| compound | space group | case | measured | functional | result |
|---|---|---|---|---|---|
| ZnAg2C2O6 | P-3 | - | - | hybrid DFT (HSE06) | computed minimum direct energy gap 4.303 eV |
| La2Rh4IrAs3 | P-4m2 | - | - | DFT-PBEsol | crystallographic density Dx 10.09 g/cm3; ⟨dNN⟩ 2.612 angstrom; a 4.250 angstrom; c 10.07 angstrom; average Ir-site bond length (4 nearest neighbors) 2.483 angstrom |
| Sc3Au2Zn2In2 | Cm | constrained to the Sc3Au2Al2Zn2 lattice | - | DFT (r2SCAN) | K0 132 GPa |
| Y2Ni3MnGe4 | P-4m2 | - | - | DFT-PBEsol | volume per atom 15.7 Å³/atom |
| gamma′-Ni3Al | Pm-3m | (001) biaxial strain, ε∥ = +2%, ε⊥ = 0 | unstrained Ni3Al (L12, Pm-3m): saturation moment per atom = 0.0575 μB | hybrid DFT (HSE06) | magnetic moment 0.31 μB/atom |
| Cs2Cu2ZrTe4 | C222 | -2.25% (001) biaxial strain | - | DFT (r2SCAN) | computed Eg 1.46 eV |
| ZrSSe | P6_3mc | constrained to the SnSSe lattice | - | r²SCAN+rVV10 | elastic stiffness coefficient c13 9.50 GPa; elastic stiffness coefficient c33 36.94 GPa; elastic stiffness coefficient c44 7.56 GPa; Poisson's ratio (Voigt–Reuss–Hill average) 0.247 |
| CoNi7Si2Ge2 | Pm | at p = 10 GPa | - | DFT (r2SCAN) | longest Ge bond length in the first coordination shell 2.661 angstrom; relative change in volume ΔV/V0 -4.528 % |